According to r²SCAN, Al5Cu (P-3m1, No. 164) (-1.5% axial strain in the [0001] direction) (remark: doubtful) has an energy relative to the unstrained cell of 2.282 meV/atom.